Calculated properties

We ran r²SCAN on Ga2Si2O7 in No. 15 and found that its G is 72 GPa and its E is 182 GPa.